| Formula | Functional | Nb-Si distance (new bond in the first product) [Å] | Nb-Si Mayer bond order (new bond in the first product) | Hirshfeld charge on the Nb in the first product [e] | Si-Cl distance (new bond in the second product) [Å] | Si-Cl Mayer bond order (new bond in the second product) | Hirshfeld charge on the Si in the second product [e] |
|---|---|---|---|---|---|---|---|
| NbCl5 + Si2Cl6 → Nb(SiCl3)Cl4 + SiCl4 (silylation, gas phase) | ωB97X-D3(BJ) | 2.57 | 0.92 | 0.61 | 2.02 | 1.25 | 0.34 |